DFT results

crystal & space group & method & remark & largest atomic moment [μB] & magnetisation [T] & size of the spin polarisation at Fermi level [%] & lead of parallel spins over the best other order [meV per magnetic atom] \\
\hline
Ti6AgIn & Amm2 & r2SCAN & - & 1.05 & 0.00 & 0.00 & -6 \\
MnTiN2 & P4/mmm, No. 123 & r2SCAN & - & 3.32 & 0.00 & 0.00 & -39 \\
W2Ni3P & R-3m, No. 166 & r2SCAN & the magnetic order is undecided & 0.42 & 0.23 & 16 & 3 \\
Fe6Si2H & Fm-3m, No. 225 & r2SCAN & - & 2.41 & 1.85 & 27 & 102 \\